Computed values

* Ag6Au7 (space group R-3m): DFT (PBEsol) volume 18.0 Å³ per atom
* As2CuLaMg (space group P3m1): hybrid DFT (HSE06) mean electron effective mass 0.47 electron masses
* Cs4Co2SeS3F2 (space group Cm): hybrid DFT (HSE06) calculated band gap 2.03 eV
* Ga2SSeTe (space group Cm), phosphorus-on-sulfur substitution, 1 in 6: hybrid DFT (HSE06) substitution energy 1.71 eV
* (111) vanadium metal surface (space group Im-3m), 16.2 Å film: WC (remark: doubtful: it includes the strain energy of another functional's geometry) surface energy 2.90 J/m² [expt.: V (bcc, Im-3m): mean surface energy 2.5 J/m²]
* Ga12Gd4Pd (space group Im-3m): BEEF-vdW (remark: doubtful) spin polarisation near the Fermi level -38.83 %
* TiPd4 (space group I4/m): PET-MAD-S 1.6 (machine-learned potential) bulk modulus 160 GPa
* Ag2BaSb2Se6Sr (space group Pm): DFT (r2SCAN) hole mass (harmonic mean over directions) 0.909 m_e, highest zone-centre vibration of the computed cell 174.6 cm⁻¹, energy of mixing from BaAgSbSe3 and SrAgSbSe3 in the P21/m structure 2.942 meV/atom